Q: What does r2SCAN+rVV10 give for the reaction Mg-O-H* + SiMe3(NMe2) → Mg-O-SiMe3* + HNMe2 (next cycle's ligand exchange; following O-H* + MgCp2 → O-Mg(C5H5)* + CpH and then O-Mg(C5H5)* + H2O → O-Mg(OH)* + CpH; the grafted Mg is bonded to two O and one OH of the surface) on α-cristobalite SiO2(101) surface with 4.9 single silanol groups/nm² (1.63 nm² surface cell) (remark: the reference surface relaxed to a lower form; the saddle covers only part of the step; the starting fragment isn't quite the equation's)?
A: The change in the supercell dipole moment along the outward surface normal from the pre-reaction surface to the TS is 0.07 e Å.